Task: estimate the r²SCAN with HSE06 band edges result for Mg vacancy in Mg4Sb2O9 (space group P-3c1) (site 4d at 1/3 2/3 0.31).
Answer: PL band width W(300 K) for electron capture by the -1 state 0.70 eV

Q: What does r²SCAN give for a V<sub>Y</sub>-F<sub>O</sub> pair in C-type Y<sub>2</sub>O<sub>3</sub> (remark: the host may rearrange around F_O–v_Y(+2); the host may rearrange around v_Y(+1))?
A: The E<sub>bind</sub> ((F<sub>O</sub>–V<sub>Y</sub>)<sup>••</sup> formed from F<sub>O</sub><sup>•</sup> + V<sub>Y</sub><sup>•</sup>, isolated defects minus complex) is 0.62 eV.

Task: estimate the r²SCAN with HSE06 band edges result for Tb on Sc's site in Sc2Mo3O12 (space group Pbcn) (in the growth that favours it most) (remark: further charges may be stable).
Answer: formation energy (E<sub>F</sub> = E<sub>g</sub>/2) 0.20 eV

Q: What does r²SCAN give for the (101) surface of TbZn3 (space group Pnma) (ending in TbZn over Zn)?
A: The surface energy γ is 1.4 J/m^2.

Task: estimate the r²SCAN result for a TaScN<sub>2</sub>(10-10) slab (space group P6<sub>3</sub>/mmc, No. 194) (terminated by Ta (out of TaN<sub>2</sub>), with 2 N (out of TaN<sub>2</sub>) and 2 Sc beneath).
Answer: surface energy γ 2.4 J/m^2

Task: estimate the r²SCAN with HSE06 band edges result for a N<sub>O</sub> center in CaOHCl (space group P6<sub>3</sub>mc, No. 186) (growth conditions most conducive to defect formation).
Answer: formation energy (E<sub>F</sub> = E<sub>g</sub>/2) 3.64 eV

Q: What does r²SCAN give for a cubic Ni<sub>4</sub>N(111) slab (terminated by half a plane of N, with 4 Ni beneath)?
A: The surface energy γ is 1.9 J/m^2.

Task: estimate the r²SCAN+rVV10 with HSE06 band edges result for interstitial Li in Rb2PtCl6 (space group Fm-3m) (remark: further charges may be stable).
Answer: 300 K emission peak width (FWHM) for capture of a VBM hole by the 0 charge state 0.52 eV

Task: estimate the r²SCAN+rVV10 result for a Sn<sub>3</sub>Sr<sub>14</sub>As<sub>12</sub>(11-20) slab (space group R3, No. 146) (As-terminated, with Sr beneath, from the bulk band edges).
Answer: E<sub>vac</sub> − E<sub>CBM</sub> 2.7 eV

Task: estimate the HSE06 result for a H<sub>i</sub> center in Be<sub>2</sub>ZnS<sub>3</sub> (space group Fdd2, No. 43).
Answer: E(+/−) - E<sub>VBM</sub> 2.29 eV and E<sub>CBM</sub> - E(+/−) 1.81 eV

Q: What does r²SCAN with HSE06 band edges give for a V<sub>Ca</sub> center in GaBiCa<sub>2</sub>O<sub>6</sub> (space group P2<sub>1</sub>/c, No. 14) (reservoirs: phases into which the host would decompose)?
A: The formation energy (E<sub>F</sub> = E<sub>g</sub>/2) is 2.99 eV.

Task: estimate the r²SCAN result for a Mg<sub>Si</sub>-Ge<sub>Si</sub> pair in 4H-SiC (space group P6<sub>3</sub>mc, No. 186).
Answer: E<sub>bind</sub> ((Ge<sub>Si</sub>–Mg<sub>Si</sub>)<sup>•</sup> formed from Ge<sub>Si</sub><sup>×</sup> + Mg<sub>Si</sub><sup>•</sup>, isolated defects minus complex) -0.03 eV, E<sub>bind</sub> ((Ge<sub>Si</sub>–Mg<sub>Si</sub>)<sup>×</sup> formed from Ge<sub>Si</sub><sup>×</sup> + Mg<sub>Si</sub><sup>×</sup>, isolated defects minus complex) -0.04 eV, E<sub>bind</sub> ((Ge<sub>Si</sub>–Mg<sub>Si</sub>)′ formed from Ge<sub>Si</sub><sup>×</sup> + Mg<sub>Si</sub>′, isolated defects minus complex) -0.05 eV and E<sub>bind</sub> ((Ge<sub>Si</sub>–Mg<sub>Si</sub>)′′ formed from Ge<sub>Si</sub><sup>×</sup> + Mg<sub>Si</sub>′′, isolated defects minus complex) -0.10 eV